1. amorphous InGaZnO4 generated with a cooling rate of 3 K/ps, O atom (bonded to 1 In, 1 Ga and 1 Zn; 2.92 Å from the defect) at interstitial H (charge -1; as H on metal; nearest metals In at 1.7 Å, Zn at 2.5 Å, Ga at 2.7 Å, Ga at 2.7 Å and Ga at 3.6 Å): DFT-r2SCAN (remark: not checked against measurements; a learned potential made the glass; usually not the lowest form at this charge; includes a lasting rearrangement of the glass; without the cell's charged background, about 0.2 eV higher per unit of positive charge; with the core hole its sign may differ) initial-state O 1s binding energy relative to the average for oxygen in the defect-free film -0.40 eV, ΔE_B(O 1s, initial state) with respect to the same site in the defect-free cell -0.12 eV